Simulation summary

1. SnGe₂S₃ (space group Cm): PET-OMAD-S (machine-learned potential) frequency of the lowest Γ-point optical mode (negative values denote imaginary frequencies) 71.69 cm-1
2. rock salt zirconium(III) nitride (space group Fm-3m), biaxial ε∥ = +1%, (001) plane: DFT (PBEsol) frequency of the lowest Γ-point optical mode (negative values denote imaginary frequencies) 472.4 cm-1
3. PbZn (space group Pmma): BLYP frequency of the lowest Γ-point optical mode (negative values denote imaginary frequencies) 24.97 cm-1
4. CoLiF₄ (space group P2₁/c), ε_[100] = -1%, uniaxial: MACE-MPA-0 (machine-learned potential) (remark: not the ground state) frequency of the lowest Γ-point optical mode (negative values denote imaginary frequencies) 74.89 cm-1
5. trigonal tellurium (space group P3₂21), ε_[11-20] = -0.8%, uniaxial: PBE+D3(BJ) frequency of the lowest Γ-point optical mode (negative values denote imaginary frequencies) 80.02 cm-1
6. FeVP (space group F-43m): DFT (PBEsol) frequency of the lowest Γ-point optical mode (negative values denote imaginary frequencies) 306.4 cm-1
7. Al₂InP₃ (space group I-4m2): DFT (PBEsol) frequency of the lowest Γ-point optical mode (negative values denote imaginary frequencies) 83.97 cm-1
8. Sb3AlAs4 (space group Pmm2): DFT (PBE) frequency of the lowest Γ-point optical mode (negative values denote imaginary frequencies) 45.99 cm-1
9. MgK₂H₄ (space group I4/mmm): DFT (PBEsol) frequency of the lowest Γ-point optical mode (negative values denote imaginary frequencies) 111.7 cm-1, direction-averaged optical dielectric constant 3.296, polarization-averaged long-wavelength refractive index 1.816, double refraction (ne − no) -0.032
10. L1₀-ordered AgAu: MACE-MPA-0 (machine-learned potential) frequency of the lowest Γ-point optical mode (negative values denote imaginary frequencies) 87.20 cm-1
11. copper indium disulfide (space group P3m1), constrained to the CuInSe₂ lattice: DFT (PBE) frequency of the lowest Γ-point optical mode (negative values denote imaginary frequencies) 40.25 cm-1
12. FeSi-type cobalt monosilicide, biaxial ε∥ = -2%, (001) plane: DFT (PBEsol) frequency of the lowest Γ-point optical mode (negative values denote imaginary frequencies) 206.9 cm-1
13. Al4P2AsSb (space group P-42m), -3.6% uniaxial strain along [110], other dimensions held: MACE-MPA-0 (machine-learned potential) frequency of the lowest Γ-point optical mode (negative values denote imaginary frequencies) 83.00 cm-1
14. ScInN2 (space group P3m1): PET-OMAD-S+D3(BJ) (machine-learned potential) frequency of the lowest Γ-point optical mode (negative values denote imaginary frequencies) 115.0 cm-1
15. PdNa₂I₆ (space group I4/mmm): MACE-MPA-0 (machine-learned potential) (remark: doubtful: it relaxed to a cell whose proportions differ from the given one's by over 8%) frequency of the lowest Γ-point optical mode (negative values denote imaginary frequencies) -57.66 cm-1
16. PtSe2, sheet, on the lattice of PtS2: PET-MAD-S 1.6+D3(BJ) (machine-learned potential) frequency of the lowest Γ-point optical mode (negative values denote imaginary frequencies) 160.3 cm-1
17. titanium orthosilicate (space group F-43m): DFT (PBE) frequency of the lowest Γ-point optical mode (negative values denote imaginary frequencies) 21.50 cm-1, direction-averaged optical dielectric constant 2.600, polarization-averaged long-wavelength refractive index 1.612, double refraction (ne − no) 0.000
18. Cu2ZnGeTe4 (space group I-42m): PET-OMat-S (machine-learned potential) frequency of the lowest Γ-point optical mode (negative values denote imaginary frequencies) 51.21 cm-1
19. fluorite-type CoSi2 (space group Fm-3m), -1.5% biaxial strain in the (001) plane: DFT (PBE) frequency of the lowest Γ-point optical mode (negative values denote imaginary frequencies) 311.3 cm-1
20. lead(II) zirconate (space group Amm2), biaxial ε∥ = +3%, (100) plane: DFT (PBEsol) frequency of the lowest Γ-point optical mode (negative values denote imaginary frequencies) -55.13 cm-1
21. In₃P₂Sb (space group Imm2): BLYP frequency of the lowest Γ-point optical mode (negative values denote imaginary frequencies) 50.60 cm-1
22. SnCd₂GeO₆ (space group R3): DFT (PBEsol) frequency of the lowest Γ-point optical mode (negative values denote imaginary frequencies) 77.16 cm-1
23. AlGaZn₃O₆ (space group R3m): SevenNet-0 (machine-learned potential) frequency of the lowest Γ-point optical mode (negative values denote imaginary frequencies) 60.23 cm-1
24. aluminum orthoniobate (space group Cmmm), ε_[001] = +1%, uniaxial: DFT (PBE) frequency of the lowest Γ-point optical mode (negative values denote imaginary frequencies) -109.4 cm-1
25. cubic tungstia, biaxial ε∥ = -0.75%, (001) plane: BLYP frequency of the lowest Γ-point optical mode (negative values denote imaginary frequencies) -302.7 cm-1
26. InBNSb (space group P3m1), biaxial ε∥ = +1.2%, (0001) plane: PET-MAD-S 1.6 (machine-learned potential) frequency of the lowest Γ-point optical mode (negative values denote imaginary frequencies) 72.30 cm-1
27. bismuth orthoniobate (space group Cmmm): DFT (PBE) frequency of the lowest Γ-point optical mode (negative values denote imaginary frequencies) -205.5 cm-1
28. Mg2GeSiO6 (space group R3): DFT (PBE) frequency of the lowest Γ-point optical mode (negative values denote imaginary frequencies) 229.1 cm-1
29. tungstenite (tungsten(IV) sulfide) (space group P6₃/mmc): GFN1-xTB (tight binding) frequency of the lowest Γ-point optical mode (negative values denote imaginary frequencies) 23.56 cm-1
30. WTiN₂ (space group Pmm2): r2SCAN meta-GGA (remark: doubtful: differences from other cells or methods may come from unequal k-meshes, smearings or other settings) frequency of the lowest Γ-point optical mode (negative values denote imaginary frequencies) 244.5 cm-1
31. ZnHgSeTe (space group R3m), biaxial ε∥ = -3%, (10-10) plane: DFT-LDA frequency of the lowest Γ-point optical mode (negative values denote imaginary frequencies) 17.21 cm-1
32. rutile magnesium difluoride, biaxial ε∥ = +3%, (001) plane: DFT (PBE) frequency of the lowest Γ-point optical mode (negative values denote imaginary frequencies) 105.8 cm-1, direction-averaged optical dielectric constant 1.959; vs measured: unstrained MgF2 (rutile, P42/mnm): electronic permittivity = 1.9